Task: estimate the vdW-DF2 result for the Zr4AsN2S(11-20) surface (space group P-6m2) (t_film = 5.1 Å) (remark: doubtful: it includes the strain energy of another functional's geometry).
Answer: surface energy 1.28 J/m²

Q: What does DFT (r2SCAN) give for the Zn2Pd5Mg(100) surface (space group I4/mmm) (t_film = 4.1 Å)?
A: The surface energy is 1.46 J/m².

Task: estimate the DFT (PBEsol) result for the AlAu4(001) surface (space group P213) (t_film = 13.8 Å).
Answer: surface energy 1.24 J/m²

Q: What does WC give for the SnPd4Sc2Mg(11-20) surface (space group R-3m) (t_film = 4.6 Å) (remark: doubtful: it includes the strain energy of another functional's geometry)?
A: The surface energy is 1.37 J/m².

Task: estimate the PET-OMAD-S (machine-learned potential) result for the ZnCa4Ba(110) surface (space group P4/mmm) (t_film = 10.8 Å).
Answer: surface energy 0.39 J/m²

Q: What does MACE-MPA-0 (machine-learned potential) give for the (100) surface of PuIr2Si2 (space group P4/nmm) (4.1 Å film) (remark: not the ground state)?
A: The surface energy is 1.52 J/m².

Q: What does DFT (PBEsol) give for a (001) slab of strontium hexafluorogermanate (SrGeF6) (space group Fm-3m) (t_film = 12.6 Å)?
A: The surface energy is 0.29 J/m².

Q: What does DFT (PBEsol) give for the ErSF(100) surface (space group P4/nmm) (t_film = 3.7 Å) (remark: not the ground state)?
A: The surface energy is 0.40 J/m².

Q: What does DFT (r2SCAN) give for the Ga4YbMg(11-20) surface (space group P-6m2) (t_film = 6.5 Å) (remark: doubtful: the cells may differ in a second way, such as a distortion that only some of them made, so their differences needn't come from the stated change)?
A: The surface energy is 1.00 J/m².

Task: estimate the PBEsol+D3 result for the (100) surface of MgHg4STe4 (space group I-4m2) (6.8 Å film) (remark: doubtful: it includes the strain energy of another functional's geometry).
Answer: surface energy 0.42 J/m²

Q: What does PET-MAD-S 1.6 (machine-learned potential) give for the AuNb8(100) surface (space group I4/mmm) (t_film = 14.5 Å)?
A: The surface energy is 2.84 J/m².

Task: estimate the DFT (PBEsol) result for the CoIrCaSi2(100) surface (space group I-4m2) (t_film = 5.9 Å).
Answer: surface energy 1.99 J/m²

Q: What does hybrid DFT (HSE06) give for a (11-20) slab of lithium antimonate (LiSbO3) (space group R-3c) (t_film = 7.8 Å)?
A: The surface energy is 1.59 J/m².

Q: What does PET-OMat-S (machine-learned potential) give for the Al2GaSb3(010) surface (space group Cc) (t_film = 13.0 Å)?
A: The surface energy is 0.49 J/m².

Q: What does r2SCAN+SOC give for the In3Zn2(100) surface (space group P4/mbm) (t_film = 10.8 Å)?
A: The surface energy is 0.52 J/m².

Q: What does HISS give for the CuAgLa2(110) surface (space group P4/mmm) (t_film = 13.1 Å) (remark: doubtful: it includes the strain energy of another functional's geometry)?
A: The surface energy is 0.84 J/m².